According to DD-PBE0 on HSE06 geometries, Si on Zr's site next to Sr on Zr's site in monoclinic ZrO2 [P21/c] (charge -1, spin 1/2, about C1 symmetry, nucleus: Zr with 7 O at 2.08 to 2.27 Å, 2.27 Å from the atom with the most spin) (remark: this charge is never the stable one; the isotropic part lacks core polarization) has an axial ⁹¹Zr hyperfine coupling b (A∥ = a + 2b) of -0.37 MHz.